DFT results

EuMnAlIn2 in P4/mmm | PET-OMat-S (machine-learned potential) (remark: without LO-TO splitting) | highest-frequency Γ mode without LO–TO splitting 426 cm^-1
Ag3InSn2 in P6/mmm | WC | electronic density of states near the Fermi level (within about 0.2 eV) 0.349 states/eV per atom
LaOs2Ge2 in I4/mmm | MACE-MPA-0 (machine-learned potential) | average volume per atom 19.4 Å3/atom
NdMg2La in Fm-3m | LDA (remark: not the ground state) | electronic density of states near the Fermi level (within about 0.2 eV) 4.138 states/eV per atom | average Fermi velocity 0.770 10⁵ m/s | electron spin polarization in an energy window around EF 73.49 % | maximum spin magnetic moment on a single atom 3.382 Bohr magnetons
Rh2ZnNiBi8 in I4/mmm | LDA | electronic density of states near the Fermi level (within about 0.4 eV) 0.387 states/eV per atom
C14H12N2O4 in P-1, +1.6% biaxial strain in the (001) plane | r2SCAN+D3(BJ) (remark: doubtful: the cell may not be fully relaxed) | calculated direct band gap 3.157 eV
LaCuIn in P6_3/mmc | PET-MAD-S 1.6 (machine-learned potential) | bulk modulus B 65 GPa
Sr2Mo2CP2 in C2/m, +2% biaxial strain in the (100) plane | PBEsol | average volume per atom 19.9 Å3/atom